DFT results

Crystal, Symmetry, System, Functional, Remark, Result, observed
tetragonal CuPdSc2, #123, -, r2SCAN, doubtful, ρph(300 K) in the ab plane 16.69 micro-ohm cm; e-ph coupling constant 0.495, -
tetragonal Sn4NiCu, #123, -, r2SCAN, -, ρph(300 K) in the ab plane 11.72 micro-ohm cm; ρph(300 K) along c 10.25 micro-ohm cm; e-ph coupling constant 0.378; electron MFP at 300 K 11.13 nm, -
face-centered cubic palladium, -, [111] axis strained uniaxially by +1.6%, r2SCAN, -, ρph(300 K) in the ab plane 9.307 micro-ohm cm; ρph(300 K) along c 9.972 micro-ohm cm; e-ph coupling constant 0.391; electron MFP at 300 K 7.703 nm, "unstrained Pd (Fm-3m): resistivity 11 μΩ cm (293 K), resistivity 10.7 μΩ cm (291 K, conductivity)"
tetragonal ZnPtAgHf, #119, lattice fixed to that of HfRhPtZn, PBEsol, -, ρph(300 K) in the ab plane 29.02 micro-ohm cm; ρph(300 K) along c 44.68 micro-ohm cm; e-ph coupling constant 0.437; electron MFP at 300 K 4.965 nm, -